At the HSE06 level, Zn$_2$AuNiSr (Cmcm, No. 63) shows a mean atomic volume of 20 Å³ per atom.

According to PBEsol, Nb$_2$Hf$_2$CN (Cmmm, No. 65) (on the lattice of Hf2Zr2CN) has a bulk resistivity at room temperature of 45 uOhm cm.

According to LDA, InCu (P6$_3$/mmc, No. 194) (+3% uniaxial strain along [1-100]) has a N(E) within ~0.2 eV of E$_F$ of 0.412 states/eV per atom, an average v$_F$ of 10.60 10⁵ m/s, an energy difference ΔE with respect to the unstrained lattice of 1.659 meV atom⁻¹ and a σ (uniaxial, tension positive) of 1.058 GPa.

At the r2SCAN+D3(BJ) level, Ti$_3$Zr$_3$Te$_4$ (Amm2, No. 38) (+2% uniaxial strain along [100], other dimensions held) shows an energy difference ΔE with respect to the unstrained lattice of 5.568 meV atom⁻¹ and a σ (uniaxial, tension positive) of 3.634 GPa.